DFT results

Formula, Space group, Case, Theory, Remark, Formation energy E_f [eV]
As3 Ga1 In3 Sb1, Pmm2, "neutral As-on-Sb antisite defect (As_Sb), 32-atom cell, μ_i = μ_i(pure element)", SevenNet-0 (machine-learned potential), -, -0.29
Al1 C4 Cr1 Ta6, P-6m2, "neutral vacant Cr site (Va_Cr), 48-atom cell, μ_i = μ_i(pure element)", DFT (r2SCAN), -, 0.28
Ag1 Bi1 Pd6, P4/mmm, "neutral N in an interstitial position (N_i), 32-atom cell, μ_i = μ_i(pure element)", hybrid DFT (HSE06), doubtful: it includes the strain energy of another functional's geometry, 2.57
HfZr2Rh2NiAl3, Cm, "neutral Al vacancy (site 1 of 2), 27-atom cell, from the pure elements", DFT (r2SCAN), -, 2.84
Ca7In3O2, Cmmm, "neutral O vacancy, 24-atom cell, from the pure elements", DFT (LDA), doubtful: it includes the strain energy of another functional's geometry, 7.19
As4 Ca2 Cu1 Pt3, P-4m2, "neutral Cu-on-As antisite defect (Cu_As) (site 1 of 3), 30-atom cell, μ_i = μ_i(pure element)", PET-OMat-S (machine-learned potential), -, 0.44
As3 Au1 Ni4 Y2, P-4m2, "neutral vacant Ni site (Va_Ni) (site 2 of 3), 30-atom cell, μ_i = μ_i(pure element)", SevenNet-0 (machine-learned potential), -, 0.62
Co4 Ir2 Ni1 Rh1, P4/mmm, "neutral vacant Ir site (Va_Ir) (next to 8 Co and 4 Ni), 32-atom cell, μ_i = μ_i(pure element)", PET-OMat-S (machine-learned potential), -, 1.80
YInSe3, P3m1, "neutral Se vacancy (next to 1 In), 35-atom cell, from the pure elements", r2SCAN+D3(BJ)-ATM, doubtful: it includes the strain energy of another functional's geometry, 2.19
Mg2BiO4, I41/amd, "neutral Mg vacancy, 28-atom cell, from the pure elements", SevenNet-l3i5 (machine-learned potential), -, 6.66
Ge1 O4 Si1, P21/c, "neutral vacant Ge site (Va_Ge), 36-atom cell, μ_i = μ_i(pure element)", DFT (PBEsol), -, 11.19
Cd6 Hg1 Te7, P1, "neutral vacant Cd site (Va_Cd) (site 1 of 6), 28-atom cell, μ_i = μ_i(pure element)", r2SCAN+D4, -, 2.76
PtPd2Cu9, P4/mmm, "neutral Pd vacancy, 48-atom cell, from the pure elements", PET-OMat-S (machine-learned potential), -, 1.78
Sr3HfAl2O9, P-3m1, "neutral Sr vacancy (site 1 of 2), 45-atom cell, from the pure elements", WC, doubtful: it includes the strain energy of another functional's geometry, 9.88
C3 Ta2 Ti1, P-3m1, "neutral vacant Ti site (Va_Ti), 48-atom cell, μ_i = μ_i(pure element)", r2SCAN+SOC, -, 7.26
Pd5 V3, Cmmm, "neutral vacant Pd site (Va_Pd) (site 3 of 3), 32-atom cell, V-rich growth conditions", r2SCAN+D3(BJ), doubtful: it includes the strain energy of another functional's geometry, 1.37
Ba4 Ga1, I4/m, "neutral vacant Ba site (Va_Ba), 25-atom cell, Ga-rich growth conditions", DFT (r2SCAN), -, 0.83
GeP, -, "neutral P-on-Ge antisite in a sheet, 48-atom cell, P-rich", MACE-MPA-0 (machine-learned potential), -, 0.37
Cd2 S1 Se1, P-1, "neutral vacant Cd site (Va_Cd) (next to 2 S and 4 Se), 36-atom cell, μ_i = μ_i(pure element)", DFT (PBEsol), -, 1.99
Sc8N5, R-3m, "neutral Sc interstitial, 52-atom cell, Sc-rich", r2SCAN+rVV10, -, 4.83
Mo3 S2 Se6 Ti1, P3m1, "neutral vacant S site (Va_S) (site 1 of 2), 48-atom cell, μ_i = μ_i(pure element)", rVV10, -, 3.40
C4 Ta1 Ti3, Cmmm, "neutral vacant Ti site (Va_Ti) (site 1 of 2), 32-atom cell, μ_i = μ_i(pure element)", DFT (r2SCAN), doubtful: the cell's symmetry or starting geometry may have kept it from a lower structure, 8.15
Ca2 Cu3 Ga4 Zn1, P-4m2, "neutral Ga-on-Cu antisite defect (Ga_Cu) (5-fold site), 30-atom cell, μ_i = μ_i(pure element)", hybrid DFT (HSE06), doubtful: it includes the strain energy of another functional's geometry, -0.21
Ge1 N1 Sr2 Zn1, P-1, "neutral vacant Zn site (Va_Zn), 30-atom cell, μ_i = μ_i(pure element)", vdW-DF-C09, doubtful: it includes the strain energy of another functional's geometry, 0.25